| Compound | System | Theory | Remark | Arrhenius activation energy E_a with the adsorbed state as initial state, T = 400 °C [eV] | log10 of the first-order rate constant for reaction of the adsorbed species, in s⁻¹, at 400 °C | log10 of the reverse rate constant in s⁻¹ at 400 °C | log10 of the reaction probability per surface collision at 400 °C |
|---|---|---|---|---|---|---|---|
| a-SiO₂ with a surface OH coverage of 4.1 per nm² | reaction [C2F3O2]* + MoCl5 → Cl* + [C2F3O2]MoCl4 at a full inhibitor layer of CF3COOH (bound by CF3COOH + OH* → C2O2F3* + H2O; 3.4 per nm²), surface cell area 1.45 nm², p = 10 Pa | transition-state theory on optB88-vdW//r²SCAN+rVV10 | not checked against measurements; one patch of a glass that a learned potential made; the slab has a lower form; with estimated vibrations | 1.71 | 0.4 | 4.2 | -12.0 |